DFT results

Q: What does DFT (PBEsol) give for the (0001) facet of hcp technetium (space group P6$_3$/mmc, No. 194) (8.8 Å film)?
A: The vacuum work function is 4.83 eV.
In the lab, Tc (P63/mmc) shows a work function of 4.88 eV (polycrystal).

Q: What does MACE-MPA-0 (machine-learned potential) give for Sn$_2$Si$_3$C$_4$Ge (space group R3m, No. 160)?
A: The lowest optical phonon frequency at Γ (imaginary shown as negative) is 58.78 1/cm.

Q: What does r2SCAN meta-GGA give for titanium vanadium aluminum carbide (TiV$_7$Al$_4$C$_4$) (space group Pm, No. 6)?
A: The ΔE$_f$ is -0.64 eV atom⁻¹.

Q: What does DFT (PBE) give for the (11$\bar{2}$0) facet of ScTiCN (space group R3m, No. 160) (6.2 Å film)?
A: The ionisation energy is 3.47 eV.

Task: estimate the r2SCAN meta-GGA result for the (1 1 0) facet of tin silicide (SnSi$_2$) (space group I4$_1$/amd, No. 141) (7.0 Å film).
Answer: calculated band gap 0.00 eV

Q: What does r2SCAN meta-GGA give for In$_2$GaAsP$_2$ (space group Cc, No. 9)?
A: The mean nearest-neighbour (NN) distance of gallium for a coordination number of 4 is 2.404 angstrom and the mean nearest-neighbour (NN) distance of indium for a coordination number of 4 is 2.582 angstrom.

Task: estimate the DFT-LDA result for the (110) surface of zinc-blende SnC (space group F-43m) (8.9 Å film, hydrogen-capped).
Answer: ionisation energy 4.67 eV

Q: What does r²SCAN+SOC give for the (1 1 0) facet of tungsten molybdenum silicide (WMoSi$_4$) (space group Imma, No. 74) (5.9 Å film)?
A: The vacuum work function is 4.93 eV.